{"compound": "Fe1 La1 O6 Sn1 Sr1", "space_group": "Pc, #7", "system": "manganese substitutional on iron (Mn_Fe), 1 in 4", "method": "DFT-PBEsol", "remark": "not the ground state", "calculated widest gap near the Fermi level [eV]": 0.419, "calculated gap between filled and empty levels [eV]": 0.000}